First-principles data

r²SCAN+rVV10 run on clean rutile TiO2(110) surface, top Ti atom (originally bonded to 5 O) carrying 4 OCH3 (the surface has 4 H on its O atoms), 1.15 nm² cell (remark: a state may be metastable; sensitive to the slab's thickness) finished: Bader charge of the Ti atom = 2.32 e, total Bader charge of the ligands = -2.32 e, outward displacement of the Ti atom = 2.20 Å, length of the Ti atom's shortest bond to the surface = 1.94 Å, number of the Ti atom's remaining bonds to the surface = 2